Formula  Space group  Method  Maximum on-site magnetic moment [μB]  μ_0M_s [T]  Energy by which FM order is favored over the best competing order [meV per magnetic atom]
tetragonal CuCrSbO₆  P4₂nm, no. 102  r2SCANh  1.68  0.00  -76